Calculated properties

Crystal  Space group  System  Method  Remark  Surface energy [J/m2]
Mg<sub>4</sub>Pt<sub>5</sub>Ti  No. 123  (110) surface, 8.3 Å film  HSE  doubtful: it includes the strain energy of another functional's geometry  1.5
Al<sub>2</sub>C<sub>2</sub>Hf<sub>3</sub>Nb  No. 156  (11-20) surface, 8.0 Å film  HSE  doubtful: it includes the strain energy of another functional's geometry  2.5
YScIn2N4  P4mm  (110) surface, 4.7 Å film  PET-MAD-S 1.6+D3(BJ) (machine-learned potential)  -  1.2
Ca<sub>2</sub>O<sub>4</sub>Pt  No. 55  (100) surface, 5.7 Å film  HSE  -  1.9
AlB<sub>3</sub>N<sub>4</sub>  No. 160  (11-20) surface, 5.4 Å film  PET-MAD-S 1.6 (machine-learned potential)  -  0.3
Hf2ZrCoCu2Al3  Amm2  (110) surface, 7.5 Å film  GGA-PBEsol  -  2.4
CoCu<sub>2</sub>Ni<sub>3</sub>  No. 31  (100) surface, 7.4 Å film  EAM (force field)  -  1.9
CaFeC  P4/nmm  (100) surface, 12.0 Å film  GGA-PBEsol  -  1.7
ScPd2In2  P-3m1  (0001) surface, 16.4 Å film  MS-PBEl  -  1.0
LaYBi  P4/nmm  (100) surface, 9.2 Å film  PET-MAD-S 1.6 (machine-learned potential)  -  1.0
OPoSr<sub>2</sub>  No. 129  (100) surface, 9.6 Å film  r2SCAN+D3(BJ)  doubtful: it includes the strain energy of another functional's geometry  0.8
Co<sub>3</sub>FeNi<sub>3</sub>  No. 176  (0001) surface, 10.0 Å film  GGA-PBEsol  -  2.5
LaRuSi<sub>2</sub>  No. 11  (010) surface, 4.1 Å film  PET-MAD-S 1.6 (machine-learned potential)  -  1.4
MgO<sub>2</sub>Zn  No. 129  (100) surface, 6.0 Å film  LDA  doubtful: it includes the strain energy of another functional's geometry  2.1
Al<sub>4</sub>GaP<sub>2</sub>Sb<sub>3</sub>  No. 8  (010) surface, 4.2 Å film  GGA-PBEsol  -  0.6
LaPd<sub>2</sub>Sn<sub>2</sub>  No. 12  (010) surface, 6.8 Å film  GGA-PBEsol  -  1.3
FeGa<sub>3</sub>Mg<sub>2</sub>  No. 63  (010) surface, 8.5 Å film  PET-OMat-S (machine-learned potential)  -  1.2
Bi<sub>2</sub>GeSe<sub>5</sub>Sn  No. 8  (010) surface, 8.7 Å film  GGA-PBEsol  -  0.3
La<sub>2</sub>PPd<sub>6</sub>  No. 166  (0001) surface, 22.6 Å film  OFR2  doubtful: it includes the strain energy of another functional's geometry  1.1
S<sub>4</sub>VZr  No. 7  (010) surface, 12.0 Å film  BLYP  doubtful: it includes the strain energy of another functional's geometry  0.4
CMg<sub>2</sub>Y<sub>6</sub>  No. 12  (001) surface, 17.1 Å film  PET-OMat-S (machine-learned potential)  -  0.7
BaFeSi<sub>3</sub>  No. 107  (100) surface, 8.5 Å film  GGA-PBEsol  -  0.9
Ge<sub>4</sub>LaSr  No. 119  (100) surface, 11.2 Å film  GGA-PBEsol  -  0.9
MnNbRuTi  No. 99  (110) surface, 10.7 Å film  r²SCAN  -  2.9